Computed values

At the r²SCAN ΔSCF on r²SCAN+rVV10 geometries level, a surface Zn atom (bonded to H and 3 O; 1.6 Å below the adsorbate-free surface's top heavy atom) beside intact adsorbed SiH3(NiPr2) on bare amorphous InGaZnO4 (coverage 0.86 per nm²) (remark: its lab check passed, but had no case like this; one small patch, and a learned potential made the glass; partly dissociated, with a bond stretched by over 18%; at best metastable, as a reacted form is lower; a bond of the surface opens) shows a Zn 2p3/2 core-level shift with respect to the substrate line of 0.10 eV, an initial-state component of the Zn 2p3/2 binding energy shift with respect to the substrate line of 0.27 eV and a Zn 2p3/2 XPS shift due to final-state effects, measured from the substrate's own peak of -0.17 eV.
According to HSE06 ΔSCF on r²SCAN+rVV10 geometries, a surface Zn atom (bonded to 4 O; 1.3 Å below the adsorbate-free surface's top heavy atom; one of 2 alike) beside reacted EtOH (split into C2H5O (on Zn) and H (on O)) on hydroxylated wurtzite ZnO(0001), with 5.6 bridging OH per nm² (coverage 0.92 per nm²) (remark: the slab has an unscreened polarization field; the slab's own field lowers the top's lines by roughly 0.2 eV against the substrate's; other products may be lower) has a Zn 2p3/2 core-level shift with respect to the substrate line of 0.71 eV.